Computed values

RPBE run on transgranular (lattice) diffusion of Ru in fcc Ir (remark: the same calculation in r2SCAN missed its lab check; not relaxed in its magnetic state) finished: excess energy of the Ru_Ir–V_Ir defect complex over the most favorable Ru state there = 1.57 eV
RPBE run on Ru migration along the Ti-terminated Ir(111)/TiN(111) coincidence interface, matched at 16:13 surface cells, rotated by 13.9°, TiN strained by 0.8% and 0.8% (remark: the same calculation in r2SCAN missed its lab check; an idealized interface; metastable, as the host can rebuild around the defect) finished: excess energy of the Ru_Ir–V_Ir defect complex over the most favorable Ru state there = 1.13 eV